Computed values

Compound	Symmetry	System	Theory	Remark	Result
h-BN	P63/mmc	vacancy of B next to a vacancy of N, at the measured lattice, charge 0, atom: B with 2 N at 1.44 to 1.49 Å and 1 B at 1.94 Å, 1.3 Å from the defect	HSE06 ΔSCF on r2SCAN geometries	such values missed their lab check, which had only other elements	B 1s core-electron binding energy shift (ΔCEBE) relative to the pristine lattice -0.20 eV
low quartz (SiO₂)	-	B_Si–Liᵢ complex, charge 0, atom: B with 4 O at 1.44 to 1.52 Å and 1 Li at 2.42 Å, part of the defect	HSE06 ΔSCF on r2SCAN geometries	such values missed their lab check, which had only other elements	B 1s core-level binding energy shift relative to substitutional B on the Si site in charge state -1 1.38 eV